DFT results

formula; symmetry; case; method; remark; result
the bcc W(110) / FeB-type TiSi(010) junction; -; listed from the bottom up, matched at 9:2 surface cells, strained by up to 2.5%, each crystal's close-packed rows turned from the last one's by 4°; PBEsol; "the same calculation in r2SCAN missed its lab check; an idealized interface"; work of adhesion between lower W and upper TiSi 4.32 J/m2
B + Ti system (two neutral atoms in free space); -; lowest electronic state identified; scalar-relativistic r2SCAN; -; "HOMO level at 0.35 Å separation -4.46 eV; HOMO level at 0.4 Å separation -3.88 eV; HOMO level at 0.45 Å separation -2.82 eV; HOMO level at 0.5 Å separation -2.01 eV; HOMO level at 0.6 Å separation -1.29 eV; HOMO level at 0.7 Å separation -1.23 eV"
two H sitting in one O vacancy of amorphous In-Zn oxide having In:Zn = 1:2; -; mean across sites; HISS; "a learned potential made the glass; not checked against measurements"; "ΔE_fill per H from H2 gas, empty vacancy q = 0, filled vacancy q = 0, EF at CBM (negative = energetically favourable) 0.26 eV; ΔE_fill per H from H2 gas, empty vacancy q = +2, filled vacancy q = 0, EF at CBM (negative = energetically favourable) -0.25 eV"
gas-phase dissociative ionization e⁻ + CH3CF2 → CH2=CF2 + H⁺ + 2 e⁻; -; parent molecule: 1,1-difluoroethyl radical; ωB97M-V//ωB97X-D3(BJ); not checked against measurements; thermodynamic threshold energy at 0 K 15.11 eV
gaseous Nb(NMe2)3⁻; -; quartet, anion of: tris(dimethylamido)niobium; PBE0-D3(BJ)//ωB97X-D3(BJ); a ground state's spin is unsure; E_elec(S = 1/2) − E_elec(S = 3/2) 0.18 eV
Al(CH3)2Cl adsorbed on the CH3-precovered Al-terminated θ-CuAl2(001) surface (6.8 CH3/nm²); -; in-plane cell area 1.46 nm²; optB88-vdW//rev-vdW-DF2; "the same calculation in rev-vdW-DF2 missed its lab check on clean surfaces; the surface itself rearranges"; adsorption energy E_ads (negative = bound) -0.69 eV
N2 surface species on a Mo5Si3(110) slab with silicon termination; -; -; r2SCAN+rVV10//rev-vdW-DF2; the same calculation in rev-vdW-DF2 missed its lab check on binding energies; "G_ads (harmonic), 10 Pa, 200 °C 0.61 eV; G_ads (harmonic), 10 Pa, 300 °C 0.84 eV; G_ads (harmonic), 10 Pa, 400 °C 1.06 eV"
reactant complex of the gas-phase ligand exchange Ni(CH2CHCH2)Cp + Al(CH3)3 → Ni(CH3)Cp + Al(CH2CHCH2)(CH3)2; -; 2S+1 = 1; ωB97X-D3(BJ); -; "aluminum–carbon distance for the bond that the reaction forms 3.43 Å; Al-C MBO (bond formed on reaction) 0.00"
intermediate in the aqueous cleavage of the Si-O bond of Si(CH=CH2)(OH)2-OSiH3 (a cluster model of a low-k film or a silane's monolayer) by water; -; "3 further explicit waters, in pure water, associative path; at this point: adduct"; B3LYP-D4/C-PCM; -; Si–O distance to the leaving group 1.762 Å
reaction of adsorbed N,N'-dimethylacetamidinate with adsorbed H2O to give adsorbed N,N'-dimethylacetamidine and adsorbed OH on Ni(111); -; HMe-amd: N,N'-dimethylacetamidine, Me-amd: N,N'-dimethylacetamidinate; rev-vdW-DF2; not checked against measurements; surface reaction energy ΔE, each adsorbate in its own cell -0.19 eV
Ge(110), with one H on each top Ge atom; -; etch step (*Ge)(*GeH)2GeF + HF(g) + NH3(g) → (*Ge)(*GeH)GeF2 + *GeH2 + NH3(g) (HF breaking the Ge-Ge chain bond, with NH3 as the proton's relay), 1.36 nm² cell; transition-state theory on rev-vdW-DF2//r2SCAN+rVV10; r2SCAN+rVV10 missed its lab check on barriers; "log₁₀[k(25 °C)/s⁻¹] for reaction from the adsorbed complex -20.9; log₁₀[k(250 °C)/s⁻¹] for reaction from the adsorbed complex -6.7; log₁₀[k(600 °C)/s⁻¹] for reaction from the adsorbed complex 0.9"
PH3* decomposition to PH2* + H* over Mo/N-terminated β-Mo2N(001); -; -; harmonic transition-state theory on r2SCAN+rVV10//rev-vdW-DF2; "the same calculation in rev-vdW-DF2 missed its lab check on barriers; the saddle is mainly another motion than the bond's breaking"; "log10(k1/s⁻¹), forward step, T = 200 °C 11.0; log10(k1/s⁻¹), forward step, T = 300 °C 11.1; log10(k1/s⁻¹), forward step, T = 400 °C 11.2; common logarithm of the rate constant of the back reaction in s⁻¹ per site, at 300 °C and unit coverages 2.4; common logarithm of the reaction probability per molecule striking the surface from the gas at 300 °C 0.0"
GaN(0001), with three F for every four top Ga atoms; -; reaction Ga* + F* + Hacac(g) → Ga(acac)* + HF(g) at a top Ga atom (originally bonded to 3 N and 3 F), 1.40 nm² cell; RPBE//r2SCAN+rVV10; "not checked against measurements; the polar slab has an unscreened field"; energy of reaction for ligand uptake -0.56 eV
hydroxylated (0001) slab of wurtzite ZnO (bridging OH: 5.6 nm⁻²); -; "surface O atom (bonded to Zn, and to Si of the adsorbate; accepting an H bond from O; 0.7 Å above the adsorbate-free surface's top heavy atom) beside reacted SiCl4 (split into Cl3Si (on O) and Cl (on Zn)), at a coverage of 0.92/nm²"; r2SCAN ΔSCF on r2SCAN+rVV10 geometries; "its lab check passed, but had no case like this; the slab has an unscreened polarization field; other products may be lower"; core-hole screening contribution to the O 1s BE shift relative to the substrate signal 0.93 eV
oxygen vacancy in amorphous In–Ga–Zn–O (In:Ga:Zn = 5:1:6); -; number of atoms: 162, sample index: 3; HSE06 (relaxed in HSE06) + transition-state theory with r2SCAN prefactors; "a learned potential made the glass; not checked against measurements; the highest saddle's energy is only estimated; corrected for the glass's own relaxation"; "log10 diffusion coefficient (cm²/s) of the defect with charge +2 at T = 100 °C -22.2; log10 diffusion coefficient (cm²/s) of the defect with charge +2 at T = 200 °C -18.1; log10 diffusion coefficient (cm²/s) of the defect with charge +2 at T = 300 °C -15.4; log10 diffusion coefficient (cm²/s) of the defect with charge +2 at T = 400 °C -13.5"
neutral complex [Co(NO3)(OH)(H2O)4] in water; -; "octahedral, quartet, ligand bound by 1 O; ligand, in any protonation state: nitrate"; ωB97M-V/SMD//B3LYP-D4 with no outer waters; -; "IAO-derived charge on the cobalt atom 1.40 e; IAO charge on the NO3 ligand -0.85 e; IAO partial charge of the OH ligand -0.78 e; average net charge per water ligand from IAO population analysis 0.06 e; IAO charge on the most positive H 0.429 e; Co spin population 2.77"
polar orthorhombic (Pca21) Hf0.5Zr0.5O2 with Al on 6.25% of the cation sites, Gd on 6.25% of the cation sites and compensating vacancies on 3.12% of the O sites; -; stress-free, one quasi-random Hf14Zr14Al2Gd2O62 cell; r2SCAN; not checked against measurements; one third of the trace of the optical dielectric tensor 4.72
bare Ir(111) surface; -; "F atom (bonded to Mo, and to Ir of the surface; one of 3 alike) of intact adsorbed MoF6, at a coverage of 0.98/nm²"; r2SCAN+rVV10; partly dissociated, with a bond stretched by over 18%; "bonded F–Mo distance 2.14 Å; F–Ir bond length to the surface 2.12 Å; vertical offset Δz from the highest non-H atom of the pre-adsorption surface 2.1 Å"
hafnium zirconate; Pc; strontium substituting for hafnium paired with a hydrogen interstitial defect (Sr_{Hf}–H_{i}), polar orthorhombic phase, Hf and Zr in alternate (001) planes, charge -1, C1 symmetry, local vibrational mode: the 2nd highest of 2, a bend or wag of H across its bond to O; r2SCAN; -; "fraction of the mode's kinetic energy localized on the defect's H atom 0.92; mode kinetic energy fraction on O at 0.97 Å from the defect's H 0.04"
reaction cyclo[CH(SiCl)CHCHCHCH]* → cyclo[CH(Si)CHCHCHCH]* + Cl* on Si-terminated hexagonal MoSi2(10-11); -; -; RPBE//rev-vdW-DF2; not checked against measurements; surface reaction energy ΔE, each adsorbate in its own cell -0.35 eV
monoclinic hafnium(IV) oxide; P2_1/c; titanium substituting for hafnium (Ti_{Hf}), charge -1, spin 1/2, about C1 symmetry, nucleus: Hf with 7 O at 2.04 to 2.29 Å, 3.22 Å from the atom with the most spin; HSE06; -; spin density integrated over the atom's Voronoi cell 0.000 electrons
a-Al2O3 with a surface OH coverage of 7.2 per nm²; -; dichlorobis(cyclopentadienyl)hafnium adsorbed, A = 1.11 nm² per cell; transition-state theory on rev-vdW-DF2//r2SCAN+rVV10; "not checked against measurements; one patch of a glass that a learned potential made; the slab has a lower form"; "Arrhenius parameter Ea of molecular desorption at 250 °C 1.08 eV; decadic logarithm of the molecular desorption rate constant in s⁻¹ at 150 °C 5.6; decadic logarithm of the molecular desorption rate constant in s⁻¹ at 250 °C 8.1; decadic logarithm of the molecular desorption rate constant in s⁻¹ at 350 °C 9.8; decadic logarithm of the molecular desorption rate constant in s⁻¹ at 450 °C 10.9"
cyclo[CH(SiCl)CHCHCHCH] adsorbed on Si/Ti-terminated C54-TiSi2(131) (axes a < b < c); -; -; RPBE//rev-vdW-DF2; "the same calculation in rev-vdW-DF2 missed its lab check; some starts fell apart, so it may be short-lived"; formation energy ΔEf with respect to gaseous HCl, SiH4, CH4 and H2 5.42 eV
3-atom Ir cluster on bare NiSi(010), in the setting Pnma, whose b is the shortest axis; -; putative global minimum, including any reaction with the surface; r2SCAN+rVV10; "this method missed its lab check; may include a change of the surface itself; it reacts with the surface, and a lower structure may well be missing; the thin slab distorts; the surface is metastable, as it has a lower form"; "binding energy per atom relative to isolated adatoms (positive = bound) -0.06 eV; energy per atom relative to the bulk metal -0.63 eV; cluster binding energy per atom with respect to atoms in vacuum (> 0 if bound) 8.21 eV"